When tetragonal LiSmAs (space group P4/nmm) is calculated with PBE, the average volume per atom is 20.6 Å3/atom.